{"formula": "BaN6", "sg": "P21/m", "case": "(010) surface, 6.5 Å film", "xc": "PET-OMAD-S (machine-learned potential)", "surface energy [J m-2]": 0.32}
{"formula": "ZnGaNO", "sg": "Pmc21", "case": "(010) surface, 11.2 Å film", "xc": "SevenNet-0 (machine-learned potential)", "surface energy [J m-2]": 1.15}
{"formula": "intermetallic Rh6CuAl5", "sg": "Cmmm", "case": "(010) surface, 18.8 Å film", "xc": "r2SCAN", "surface energy [J m-2]": 2.28}
{"formula": "Si3CSn2", "sg": "Cm", "case": "(010) surface, 5.8 Å film", "xc": "optB88-vdW", "remark": "doubtful: it includes the strain energy of another functional's geometry", "surface energy [J m-2]": 1.12}